Simulation summary

## La₃TiBi₅ (P6₃/mcm)
r2SCAN+rVV10 results
total DOS at the Fermi energy calculated with SOC: 0.34 per eV per atom

## LaRu₂Ga₃ (P6/mmm)
r2SCAN results
magnetization M: 0.00 μB/atom

## USi3 (Pm-3m)
r2SCAN results
shear modulus: 97.1 GPa
elastic modulus: 230 GPa
Poisson's coefficient ν: 0.19
mass density: 8.20 g/cc
bulk modulus (K): 122 GPa
Ranganathan–Ostoja-Starzewski anisotropy index: 0.12
expt.: density = 8.15 g/cm³ (cubic, theoretical density)

## Sr4WN4Cl2 (P21/m)
r2SCAN results
energy above the convex hull: 0.0 meV atom⁻¹
cohesive energy of the solid: 5.00 eV per atom
mass density: 4.53 g/cc
DFT+SOC formation energy: -1.640 eV per atom

## K₃Ce₂ZrS₆ (C2/m)
r2SCAN+rVV10 results
magnetization M: 0.00 μB/atom

## CsCrVI6 (P312)
r2SCAN+U+rVV10 results
theoretical smallest direct gap: 0.91 eV
theoretical band gap with SOC: 0.87 eV

## La₅MgZn₆ (Immm)
r2SCAN results
principal component of the electric field gradient at the magnesium site: 0.12 ×10²¹ V/m²
quadrupole asymmetry parameter for magnesium: 0.81
modulus of the magnesium nuclear quadrupole coupling e²Qq/h: 0.594 MHz
max. NQR freq. (Mg): 0.162 MHz

## K₅TaO₅ (C2/c)
r2SCAN+SOC results
valence-band spin splitting: 0.00 meV
spin-splitting coefficient αVB: 0.00 eV Å
conduction-band spin splitting: 0.00 meV
SOC-induced spin-splitting parameter α (conduction band): 0.00 eV Å

## TlAgSnS₃ (Pnma)
r2SCAN results
mean atoms-in-molecules (AIM) basin volume for Tl: 30.0 Å3
mean atoms-in-molecules (AIM) basin volume for Ag: 20.9 Å3
mean atoms-in-molecules (AIM) basin volume for Sn: 15.1 Å3
mean atoms-in-molecules (AIM) basin volume for S: 25.9 Å3

## La₄Y₃In₄ (Immm)
r2SCAN results
In 5s orbital occupancy per atom: 1.2
band center ε_5s − EF of occupied In states: -5.34 eV
In 5p orbital occupancy per atom: 2.3
band center ε_5p − EF of occupied In states: -1.40 eV

## AgBiSe₂ (R-3m)
r2SCAN+rVV10 results
mean atoms-in-molecules (AIM) basin volume for Ag: 34.4 Å3
mean atoms-in-molecules (AIM) basin volume for Bi: 23.6 Å3
mean atoms-in-molecules (AIM) basin volume for Se: 34.1 Å3

## Ba₂PuO₅(OH) (P1)
r2SCAN results
energy above the convex hull: 25 meV atom⁻¹
cohesive energy of the solid: 5.26 eV per atom
mass density: 6.36 g/cc
DFT+SOC formation energy: -2.649 eV per atom

## ScCo₆Al₅ (Cmmm)
r2SCAN results
minimum cobalt–aluminum bond distance d_min: 2.45 Å
minimum scandium–cobalt bond distance d_min: 2.53 Å

## La₂Pd₂Si (Immm)
r2SCAN results
real relative permittivity (n² − k²) at 633 nm: 4.5
imaginary part of the dielectric constant at a wavelength of 633 nm: 19

## Co(NO₃)₂·2H₂O (P2₁/c)
r2SCAN+U+rVV10 results
elastic stiffness C11: 63.8 GPa
elastic stiffness C12: 17.2 GPa
elastic stiffness C13: 15.2 GPa
elastic stiffness C22: 46.1 GPa
elastic stiffness C23: 26.1 GPa
elastic stiffness C33: 44.7 GPa

## K₂MnI₅ (I4mm)
r2SCAN results
mean local plus induced spin moment per Mn atom: 3.99 Bohr magnetons